Calculated properties

Ni(CO) on Ni-terminated δ-Ni2Si(100) (b < a < c setting) with 5.7 CO nm⁻² preadsorbed, simulation cell of 1.05 nm² in the surface plane
functional: rev-vdW-DF2
d_min(Ni–Si), adsorbate Ni to surface Si: 2.34 Å
shortest bond from adsorbate Ni to surface Ni: 2.37 Å
intramolecular Ni–C bond length of the adsorbed species: 1.77 Å
intramolecular C–O bond length of the adsorbed species: 1.15 Å

gaseous AlMe(OAc), name: (acetato)(methyl)aluminium
functional: G0W0@ωB97X-D3(BJ)//ωB97X-D3(BJ)
remark: not checked against measurements
binding energy of occupied level 1 counted down from the HOMO, degenerate levels counted once: 7.4 eV
binding energy of occupied level 2 counted down from the HOMO, degenerate levels counted once: 10.7 eV
binding energy of occupied level 3 counted down from the HOMO, degenerate levels counted once: 11.1 eV
binding energy of occupied level 4 counted down from the HOMO, degenerate levels counted once: 12.1 eV
binding energy of occupied level 5 counted down from the HOMO, degenerate levels counted once: 13.6 eV
binding energy of occupied level 6 counted down from the HOMO, degenerate levels counted once: 13.8 eV

rhodium aluminide (No. 221), random substitution of rhodium by tungsten, 11.8 defects per 100 lattice sites, i.e. 24% of the Rh sublattice
functional: DFT (PBEsol)
RMS atomic displacement from lattice sites: 0.12 Å
maximum principal strain relative to the perfect crystal at equal volume, in any cell, ±2 percentage points: 0.5 %

a-In–Ga–Zn–O with cation ratio In:Ga:Zn = 3:1:2, O atom (bonded to 2 In and 2 Zn; 2.78 Å from the defect) at an O vacancy with one H 4.0 Å away (charge -1; as H on metal; the missing O was bonded to 2 In and 2 Zn; the metals nearest to the vacant site are In at 1.3 Å, In at 1.7 Å, In at 2.8 Å, Zn at 3.8 Å and Ga at 3.8 Å)
functional: DFT (r2SCAN)
remark: not checked against measurements; a learned potential made the glass; metals trap two of the electrons, and in HSE06 such forms are almost never as stable as charge +1; without the cell's charged background, about 0.2 eV higher per unit of positive charge; with the core hole its sign may differ
initial-state contribution to the O 1s binding energy shift from the average over O atoms in the defect-free film: -0.09 eV
O 1s binding energy shift in the initial-state approximation, relative to the same atom without the defect: 0.04 eV